First-principles data

lithiated spinel LiTiO2 (bands: r2scan, kelvin: 600) was studied in r2SCAN+DMFT on the frontier bands at 600 K, paramagnetic, where its paramagnetic DMFT energy gap in a low-energy model of the frontier bands equals 0.0 eV.
orthorhombic CaVO3 (Pnma) (bands: r2scan, kelvin: 600) was studied in r2SCAN+DMFT on the frontier bands at 600 K, paramagnetic, where its paramagnetic DMFT energy gap in a low-energy model of the frontier bands equals 0.0 eV.